Within DFT-r2SCAN, Zr2In5 (space group P4/mbm) is found to have a CIELAB lightness L* of 78, a CIE 1976 a* coordinate of 0.00, a yellowness (b*) of 2 and a C*ab of 2.
SrCaBiF2 (space group I4mm) was studied in DFT-r2SCAN, where its CIELAB lightness L* equals 83, its CIE 1976 a* coordinate equals -14, its yellowness (b*) equals 62 and its C*ab equals 63.
Pt6FeLi (space group Fm-3m, No. 225) was studied in DFT-r2SCAN, where its CIELAB lightness L* equals 87, its CIE 1976 a* coordinate equals -1, its yellowness (b*) equals 2 and its C*ab equals 2.
Within r²SCAN+rVV10, BiBa2As2 (space group Immm, No. 71) is found to have a CIELAB lightness L* of 72, a CIE 1976 a* coordinate of 3, a yellowness (b*) of 2 and a C*ab of 4.